Simulation summary

ordered ZnGa₁.₇₅Al₀.₂₅ (space group P3̄m1, no. 164); r2SCAN; worst-axis resistivity scaling figure of merit ρ0 × λ: 14.6 ×10⁻¹⁶ Ω m²
TaTcS₄ (space group Pm, no. 6); r2SCAN+rVV10; Ta 5d orbital occupancy per atom: 3.9; Tc 4d orbital occupancy per atom: 5.7; normalized first moment of the occupied Tc 4d projected density of states about the VBM: -3.49 eV; S 3p orbital occupancy per atom: 4.3; normalized first moment of the occupied S 3p projected density of states about the VBM: -3.91 eV
Sr₂Ag₄GaSn₃ (space group P4̄m2, no. 115); r2SCAN; mean Bader basin volume V_Bader of Sr: 20.6 Å^3; mean Bader basin volume V_Bader of Ag: 24.5 Å^3; mean Bader basin volume V_Bader of Ga: 22.0 Å^3; mean Bader basin volume V_Bader of Sn: 28.1 Å^3
Fr₂LiAl₃F₁₂ (space group R3̄m, no. 166); r2SCAN; electron effective mass m*: 0.46 m0
La₂Co₃ (space group Cmce, no. 64); r2SCAN; imaginary part of the interband dielectric function at 3 eV: 17; imaginary part of the interband dielectric function at 5 eV: 6.5
SbAs₃ (space group Pmm2, no. 25); r2SCAN; Sb 5s partial density of states at the Fermi level per eV per Sb atom: 0.014; Sb 5p partial density of states at the Fermi level per eV per Sb atom: 0.062; As 4s partial density of states at the Fermi level per eV per As atom: 0.014; As 4p partial density of states at the Fermi level per eV per As atom: 0.065
Tb₃Ni₁₃B₂ (space group P6/mmm, no. 191); r2SCAN; mean Bader basin volume V_Bader of Tb: 15.3 Å^3; mean Bader basin volume V_Bader of Ni: 12.6 Å^3; mean Bader basin volume V_Bader of B: 7.7 Å^3
NiF3 (space group R-3); r2SCAN+U; electron effective mass for density of states calculations: 7.1 m0; NC (300 K): 4.7e+20 cm^-3; spacing of the two lowest conduction bands in the spin channel of the CBM: 0.15 eV; energy separation to the opposite-spin conduction band minimum: 0.57 eV; hole effective mass mp*: 7.4 m0; DOS effective mass m*_DOS (holes): 9.7 m0
ordered In₀.₈Ga₀.₂Sn (space group Cmmm, no. 65); r2SCAN; Ga 4p orbital occupancy per atom: 1.8; Ga 4p-band center vs. EF (occupied states): -4.29 eV; Sn 5s orbital occupancy per atom: 1.6; Sn 5s-band center vs. EF (occupied states): -6.45 eV; Sn 5p orbital occupancy per atom: 2.3; Sn 5p-band center vs. EF (occupied states): -3.19 eV
Sr₂EuPtO₆ (space group P2₁/c, no. 14); HSE06; computed band gap: 0.91 eV
MnCoAs (space group P6̄2m, no. 189); r2SCAN; real dielectric function ε1(633 nm): 3.0; imaginary permittivity ε″ at 633 nm: 21
LiPaS₃ (space group C2/m, no. 12); HSE06; computed smallest direct band-gap energy Eg,dir: 2.95 eV; computed band gap including spin-orbit coupling: 2.75 eV; computed min. direct gap (incl. SOC): 2.75 eV
Sc₃SbO₇ (space group C222₁, no. 20); r2SCAN shifted to the HSE06 gap; a-axis refractive index at 589 nm: 2.03; refractive index nb at 589 nm: 2.04; c-axis refractive index at 589 nm: 2.02
Y₃ZnTe₂ (space group Immm, no. 71); r2SCAN+rVV10; reflectance (λ = 450 nm): 30 %; reflectance (λ = 550 nm): 35 %; reflectance (λ = 633 nm): 39 %; reflectance (λ = 650 nm): 40 %
BaSr2Au (space group R-3m); r2SCAN; average volume per atom: 48.9 Å3/atom
Ti₂TaRu₅B₂ (space group P4/mbm, no. 127); r2SCAN (remark: metallic, and in good metals electrons carry most of the heat); B/G ratio: 1.92; longitudinal sound velocity: 6.71 km/s; transverse sound velocity: 3.72 km/s; average sound velocity: 4.15 km/s; Debye temperature θD: 525 K; κ_min: 1.4 W m-1 K-1
Ba₂BiIr₃O₁₂ (space group C2/m, no. 12); r2SCAN; EFG Vzz (Ba): -10.8 ×10²¹ V/m²; EFG asymmetry (Ba): 0.08; Ba quadrupolar coupling magnitude: 61.5 MHz; position of the highest-frequency peak in the barium NQR spectrum: 30.8 MHz; EFG Vzz (Bi): -29.8 ×10²¹ V/m²; EFG asymmetry (Bi): 0.04
Fr₂PbTe₂ (space group Ibam, no. 72); r2SCAN+rVV10; average Bader charge of Fr: 0.76 e; average Bader charge of Pb: 0.59 e; average Bader charge of Te: -1.06 e
molybdenum trifluoride (MoF₃) (space group Pm3̄m, no. 221); r2SCAN+U; Mo 4d orbital occupancy per atom: 3.8; normalized first moment of the occupied Mo 4d projected density of states about the VBM: -2.36 eV; F 2p orbital occupancy per atom: 5.6; normalized first moment of the occupied F 2p projected density of states about the VBM: -4.54 eV
Pd₁₅AuSn₄ (space group P4/mmm, no. 123); r2SCAN; free-carrier plasma frequency: 2.50 eV; √⟨v_F²⟩: 2.22 ×10⁵ m/s; figure of merit ρ0λ: 21.4 ×10⁻¹⁶ Ω m²; smallest intraband plasma frequency: 2.02 eV; Drude plasma energy (maximum over directions): 2.71 eV; ρ × λ (best axis): 18.9 ×10⁻¹⁶ Ω m²
La₂Pd₅Au₅ (space group Pmmm, no. 47); r2SCAN; Fermi-level density of states g(EF) in the presence of SOC: 0.30 per eV per atom
La₂NiCu₃Ge₄ (space group P4̄m2, no. 115); r2SCAN; C_abs/V of a small sphere in water (400–700 nm): 18 μm²/μm³; C_abs/V of a small sphere in water (700–1350 nm): 7.1 μm²/μm³
CuFeRhS₄ (space group P4₁22, no. 91); r2SCAN; EFG Vzz (Rh): -2.45 ×10²¹ V/m²; EFG asymmetry (Rh): 0.23
Ni₂PdBi₄ (space group C2/m, no. 12); r2SCAN; Pd quadrupolar coupling magnitude: 89.2 MHz; position of the highest-frequency peak in the palladium NQR spectrum: 26.7 MHz